## β-Si3N4(0001) termination carrying 6.0 NH2 + 6.0 NH per nm², N atom (in C6H18N3Zr; bonded to 2 C and Zr; accepting an H bond from N; one of 3 alike) of the adsorbed product of the step N-H* + Zr(NMe2)4 → N-Zr(NMe2)3* + HNMe2, adsorbed at a surface density of 0.67 × 10¹⁴ per cm²
PBEsol ΔSCF on r2SCAN+rVV10 geometries results
remark: not checked against measurements; the product may have lower forms
N 1s core-level shift relative to N bonded to 2 C and Zr in gas-phase Zr(NMe2)4: -1.62 eV

## monoclinic ZrO2 (space group P21/c), N on O's site next to a vacancy of O, charge +1, on the O site with 3 Zr at 2.05 to 2.16 Å and the O site with 4 Zr at 2.15 to 2.27 Å, atom: N with 4 Zr at 2.08 to 2.30 Å and 1 O at 2.67 Å, part of the defect
HSE06 ΔSCF on r2SCAN geometries results
remark: such values missed their lab check
N 1s XPS chemical shift vs. N on the O site (q = -1): 0.84 eV

## (101) surface of α-cristobalite SiO2 with a single-silanol density of 4.9 nm⁻², N atom (in C4H14N3Zr; bonded to 2 H and Zr; accepting an H bond from O) of the adsorbed product of the step O-Zr(NMe2)3* + NH3 → O-Zr(NH2)(NMe2)2* + HNMe2 (earlier: Zr(NMe2)4 binds at O-H and loses NMe2 as HNMe2), adsorbed at a surface density of 0.61 × 10¹⁴ per cm²
r2SCAN ΔSCF on r2SCAN+rVV10 geometries results
remark: not checked against measurements; the product may have lower forms
ΔEB(N 1s) relative to N bound to 3 H in NH3(g): -2.20 eV
N 1s BE shift, initial-state part (reference: N bonded to 3 H in gas-phase NH3): 0.10 eV
screening contribution to the N 1s binding energy shift with respect to N bound to 3 H atoms in gaseous NH3: -2.30 eV

## clean Si(100)-p(2×2) with buckled dimers, N atom (bonded to 3 C, and to Si of the surface) of intact adsorbed NMe3, adsorbed at a surface density of 0.85 × 10¹⁴ per cm²
HSE06 ΔSCF on r2SCAN+rVV10 geometries results
remark: not checked against measurements
core-level N 1s binding-energy shift (relative to N bonded to 3 C in gaseous NMe3): 1.62 eV

## SiO2/Si3N4, N atom (bonded to 3 Si at 1.73 to 1.80 Å; 6.7 Å into the amorphous Si3N4 from the interface) in a stack
HSE06 ΔSCF results
remark: atoms' shifts narrowly missed their lab check; one small model of the interface
N 1s core-level shift with respect to the mean binding energy in the a-Si3N4 interior: 0.18 eV

## GaN, Mg_Ga-H_i complex, charge 0, atom: N with 3 Ga at 1.91 to 1.92 Å and 1 Mg at 2.02 Å, 2.0 Å from the defect
HSE06 ΔSCF on r2SCAN geometries results
remark: such values missed their lab check
N 1s core-level shift relative to the perfect crystal: -0.62 eV

## hydroxylated (-111) surface of monoclinic HfO2 with 2.3 terminal and 2.3 bridging OH groups per nm², N atom (in C6H16HfN2; bonded to 2 C and Hf, and to Hf of the surface) of the adsorbed product of the step O-H* + O-Hf(NEtMe)3* → (O)2Hf(NEtMe)2* + HNEtMe (earlier: Hf(NEtMe)4 binds at O-H and loses NEtMe as HNEtMe), adsorbed at a surface density of 0.76 × 10¹⁴ per cm²
HSE06 ΔSCF on r2SCAN+rVV10 geometries results
remark: not checked against measurements; the product may have lower forms
N 1s core-level shift relative to N bonded to 2 C and one Hf in gas-phase Hf(NEtMe)4: -0.19 eV

## O-precovered Ru(0001) (0.25 ML, hcp sites, 2×2), N atom (bonded to H and 2 Si) of intact adsorbed SiMe3(NHSiMe3), adsorbed at a surface density of 0.99 × 10¹⁴ per cm²
RPBE ΔSCF on r2SCAN+rVV10 geometries results
remark: not checked against measurements
core-level N 1s binding-energy shift (relative to N bonded to H and 2 Si in gaseous SiMe3(NHSiMe3), after adding the adsorbate-free surface's work function): -0.46 eV